r²SCAN+U gives Na2La2V3O10 (I4/mmm) a V/N of 11.9 A^3/atom.